compound & space group & case & method & remark & result \\
\hline
CaPd2Zn2 & I4/mmm & - & PET-OMat-S (machine-learned potential) & without LO-TO splitting & highest phonon wavenumber at q = 0 (without LO–TO splitting) 222 cm^-1 \\
monoclinic Ga$_{4}$P$_{2}$AsSb & No. 6 & neutral antimony-on-arsenic antisite, 32-atom cell, from the pure elements & PBEsol+D3(BJ) & - & ΔE$_{f}$ 0.6 eV \\
RuNi2Pt2Pd & I-4m2 & - & PET-OMat-S (machine-learned potential) & - & mean atomic volume 14 Å3/atom \\
cubic Ta$_{2}$BaKO$_{6}$ & No. 225 & neutral potassium self-interstitial, 30-atom cell & DFT-r2SCAN & - & electronic DOS in a window of about ±0.4 eV centered on the Fermi energy 0.186 states/eV per atom \\